## CrPd6Bi in P4/mmm
r²SCAN results
E_form: -0.2 eV/atom

## Nd2CuGe2O8 in Cm
r²SCAN results
n-type DOS effective mass: 14 m₀
effective density of states at the conduction band edge at 300 K: 1.3e+21 per cm³
spacing of the two lowest conduction bands in the spin channel of the CBM: 1.74 eV
effective mass of a hole (m*h): 12 m₀
hole DOS effective mass: 10 m₀
effective density of states for holes at T = 300 K: 8.4e+20 per cm³